According to r²SCAN, TiVO3 (R-3, rhombohedral) has a shear modulus G of 90 GPa and a modulus of elasticity of 236 GPa. At the r²SCAN level, MgAl2Te2O10 (P4_2/mnm, tetragonal) shows a shear modulus G of 129 GPa and a modulus of elasticity of 319 GPa. According to r²SCAN, ScTaB3 (Cmcm, orthorhombic) has a shear modulus G of 222 GPa and a modulus of elasticity of 510 GPa. At the r²SCAN level, Hf3Ti3BeGe2 (P-62m, hexagonal) shows a shear modulus G of 97 GPa and a modulus of elasticity of 236 GPa. At the r²SCAN level, Co3CuSi8 (Pm-3m) shows a shear modulus G of 85 GPa and a modulus of elasticity of 221 GPa. At the r²SCAN level, Ti3MoN (Pm-3m, cubic) shows a shear modulus G of 81 GPa and a modulus of elasticity of 214 GPa. At the r²SCAN level, TiTaC2 (R-3m, rhombohedral) shows a shear modulus G of 223 GPa and a modulus of elasticity of 536 GPa. According to r²SCAN, C14 WBe2 has a shear modulus G of 186 GPa and a modulus of elasticity of 439 GPa. At the r²SCAN level, TiTa3V3Cr5 (Pm, monoclinic) shows a shear modulus G of 93 GPa and a modulus of elasticity of 246 GPa. According to r²SCAN, WO3 (P2_1/c, monoclinic) has a shear modulus G of 49 GPa and a modulus of elasticity of 108 GPa. At the r²SCAN level, Ga4Ti5O16 (C2/m, monoclinic) shows a shear modulus G of 90 GPa and a modulus of elasticity of 232 GPa. According to r2SCAN+rVV10, Tl3Ga5O12 (Cm) has a shear modulus G of 49 GPa and a modulus of elasticity of 132 GPa.